transition-state theory on rev-vdW-DF2//r2SCAN+rVV10 predicts that (1-ethyl-1,4-cyclohexadiene)(ethylbenzene)ruthenium adsorbed on a full inhibitor layer of butanethiol (bound by BuSH → C4H9S* + ½ H2; 6.1 per nm²) on bare copper(111) (1.48 nm² cell, gas at 10 Pa) (remark: not checked against measurements; with estimated vibrations) has a log10 θ$_{eq}$ of the intact molecule at 250 °C, neglecting reactions of -10.7.

transition-state theory on optB88-vdW//r2SCAN+rVV10 predicts that the reaction O-H* + MoO2Cl2 → O-MoO2Cl* + HCl at a full inhibitor layer of 3-hexyne (bound by hexyne + H* → C6H11*; 2.8 per nm²) on wurtzite-type CoO(0001) surface with a bridging OH coverage of 5.7 nm⁻² (model of the native oxide of Co) (1.40 nm² cell, gas at 10 Pa) (remark: not checked against measurements; a higher saddle may lie on the way; an unconfirmed saddle; the separated products may be too high; this method nearly closes the oxide's gap; with estimated vibrations) has a log₁₀ of the net reaction rate per surface site (s⁻¹) at 250 °C, side reactions ignored of -7.2, a log₁₀ of the net reaction rate per surface site (s⁻¹) at 400 °C, side reactions ignored of -5.7 and a log₁₀ of the net reaction rate per surface site (s⁻¹) at 550 °C, side reactions ignored of -4.8.

transition-state theory on rev-vdW-DF2//r2SCAN+rVV10 predicts that the reaction N-H* + Ru(EtCp)2 → N-Ru(EtCp)* + EtCpH (Ru(EtCp)2 = bis(ethylcyclopentadienyl)ruthenium) at a full inhibitor layer of phenol (bound by phenol → C6H5O* + H*; 1.7 per nm²) on a-Si$_3$N$_4$ with an areal density of 4.3 per nm² for NH$_2$ and 4.3 per nm² for NH (1.16 nm² cell, gas at 10 Pa) (remark: not checked against measurements; its edge-sharing tetrahedra may be unusually reactive; one patch of a glass that a learned potential made; the slab has a lower form; with estimated vibrations) has an Arrhenius activation energy referenced to the adsorbed state at 250 °C of 2.55 eV, a log10 of the rate constant from the adsorbed state in s⁻¹ at 250 °C of -11.7, a base-10 logarithm of the reverse rate coefficient in s⁻¹ at 250 °C of 7.2, a −k$_B$ d ln k$_{des}$/d(1/T) of the gaseous product at 250 °C of 0.72 eV, a log10 of the rate coefficient for desorption of the gaseous product in s⁻¹ at 250 °C of 11.4 and a log10 of the reactive sticking coefficient at 250 °C of -21.8.

optB88-vdW//r2SCAN+rVV10 predicts that the reaction Hf(MeCp)2Me2 → Hf(MeCp)Me2* + MeCp* (Hf(MeCp)2Me2 = dimethylbis(methylcyclopentadienyl)hafnium) at a full inhibitor layer of butanethiol (bound by BuSH → C4H9S* + ½ H2; 6.1 per nm²), less one molecule per cell, on bare W(110) (1.48 nm² cell) (remark: not checked against measurements; from a constrained structure, not a true saddle; the inhibitors move aside, over an unknown barrier; the reference layer relaxed to a lower form) has a saddle-point energy relative to the isolated reactants of 6.06 eV and an activation barrier from the adsorbed state of 6.97 eV.

transition-state theory on r2SCAN+rVV10 gives the reaction [C4H10O3P]H* + HfCl4 → [C4H10O3P]HfCl3* + HCl at a full inhibitor layer of butylphosphonic acid (bound by BuPO3H2 → PC4H10O3* + ½ H2; 5.7 per nm²), less one molecule per cell, on bare ruthenium(0001) (1.57 nm² cell, gas at 10 Pa) (remark: not checked against measurements; a higher saddle may lie on the way; from a constrained structure, not a true saddle; the reference layer relaxed to a lower form; the top may be a constrained point on the way into the layer; with estimated vibrations) a log₁₀ of the net reaction rate per surface site (s⁻¹) at 150 °C, side reactions ignored of -5.9, a log₁₀ of the net reaction rate per surface site (s⁻¹) at 250 °C, side reactions ignored of -4.9 and a log₁₀ of the net reaction rate per surface site (s⁻¹) at 350 °C, side reactions ignored of -4.1.

transition-state theory on optB88-vdW//r2SCAN+rVV10 gives HfCl4 adsorbed on a full inhibitor layer of butanethiol (bound by BuSH + NH2* → C4H9S* + NH3; 3.4 per nm²), less one molecule per cell, on Si(100)-(2×1), with one NH2 and one H on each dimer, and every NH2 on the same side of the row (1.18 nm² cell, gas at 10 Pa) (remark: not checked against measurements; with estimated vibrations) a log10 θ$_{eq}$ of the intact molecule at 250 °C, neglecting reactions of -0.2.

transition-state theory on HSE06-D3(BJ)//r2SCAN+rVV10 gives HfCl4 adsorbed on a full inhibitor layer of butylphosphonic acid (bound by BuPO3H2 + OH* → PC4H10O3* + H2O; 1.4 per nm²) on amorphous WO3 with 4.1 OH per nm² (a model of tungsten's native oxide) (1.46 nm² cell) (remark: not checked against measurements; one patch of a glass that a learned potential made; the adsorbed precursor has a lower state, perhaps behind a barrier; with estimated vibrations) an Arrhenius parameter E$_a$ of molecular desorption at 250 °C of 1.22 eV, a lg(k$_{des}$/s⁻¹), molecular desorption, T = 150 °C of 2.8, a lg(k$_{des}$/s⁻¹), molecular desorption, T = 250 °C of 5.6 and a lg(k$_{des}$/s⁻¹), molecular desorption, T = 350 °C of 7.5.

transition-state theory on optB88-vdW//r2SCAN+rVV10 predicts that the reaction MoCl5 → MoCl4* + Cl* at a full inhibitor layer of pyridine (bound by pyridine → C5H4N* + ½ H2; 5.2 per nm²) on bare cubic TaN(100), distorted (1.54 nm² cell, gas at 10 Pa) (remark: not checked against measurements; a product has no bond to the surface, and might desorb; each molecule is taken to wait as the bound ion; from a constrained structure, not a true saddle; its electronic state is in doubt; the adsorbed precursor is ionized, so this holds only at about one per cell; the ideal slab's distortion is peculiar to this cell; the product can fall back, so it assumes a further step that takes 1 s; the reference layer relaxed to a lower form; with estimated vibrations) has a log₁₀ of the net reaction rate per surface site (s⁻¹) at 250 °C, side reactions ignored of -13.3, a log₁₀ of the net reaction rate per surface site (s⁻¹) at 400 °C, side reactions ignored of -11.0 and a log₁₀ of the net reaction rate per surface site (s⁻¹) at 550 °C, side reactions ignored of -9.6.

rev-vdW-DF2//r2SCAN+rVV10 gives the reaction [C6H6N]* + ZnEt2 → Et* + [C6H6N]ZnEt (ZnEt2 = diethylzinc) at a full inhibitor layer of aniline (bound by aniline + OH* → C6H6N* + H2O; 4.5 per nm²) on a-Al$_2$O$_3$ (7.2 OH/nm²) (1.11 nm² cell) (remark: not checked against measurements; one patch of a glass that a learned potential made; the slab has a lower form) a ΔE$_{rxn}$ (separated reactants → adsorbed products) of 2.08 eV and an overall energy change of reaction from isolated reactants to isolated products of 0.54 eV.

r2SCAN+rVV10 gives the reaction F* + HfCp(NMe2)3 → NMe2* + Hf(C5H5)F(NMe2)2 (HfCp(NMe2)3 = (cyclopentadienyl)tris(dimethylamido)hafnium) on amorphous HfO$_2$ bearing 6.7 fluorine atoms per square nanometer (1.19 nm² cell) (remark: not checked against measurements; one patch of a glass that a learned potential made; the slab has a lower form) a ΔE$_{rxn}$ (separated reactants → adsorbed products) of -1.68 eV, an overall energy change of reaction from isolated reactants to isolated products of -0.23 eV and a desorption energy of the gaseous by-product of 1.45 eV.

transition-state theory on ωB97M-V//r2SCAN+rVV10 predicts that the reaction O-[C3H9Si]* + Cu(hfac)2 → O-Cu(hfac)* + [C3H9Si]hfac (Cu(hfac)2 = bis(hexafluoroacetylacetonato)copper) at a full inhibitor layer of (dimethylamino)trimethylsilane (bound by SiMe3(NMe2) + H* → SiC3H9* + C2H7N; 2.8 per nm²), less one molecule per cell, on a-SiO$_2$ (4.1 OH/nm²) (1.45 nm² cell, gas at 10 Pa) (remark: not checked against measurements; from a constrained structure, not a true saddle; one patch of a glass that a learned potential made; the slab has a lower form; with estimated vibrations) has a log10 of the rate constant from the adsorbed state in s⁻¹ at 250 °C of -6.2.

transition-state theory on optB88-vdW//r2SCAN+rVV10 gives the reaction [C2H3O2]* + CoCp2 → C5H5* + [C2H3O2]Co(C5H5)* (CoCp2 = bis(cyclopentadienyl)cobalt) at a full inhibitor layer of acetic acid (bound by AcOH → C2H3O2* + ½ H2; 6.8 per nm²) on bare Co(0001) (1.47 nm² cell, gas at 10 Pa) (remark: not checked against measurements; a structure isn't fully relaxed; from a constrained structure, not a true saddle; its electronic state is in doubt; the final products' energy is unknown; with estimated vibrations) a log₁₀ of the net reaction rate per surface site (s⁻¹) at 150 °C, side reactions ignored of -41.3, a log₁₀ of the net reaction rate per surface site (s⁻¹) at 250 °C, side reactions ignored of -33.6 and a log₁₀ of the net reaction rate per surface site (s⁻¹) at 350 °C, side reactions ignored of -28.4.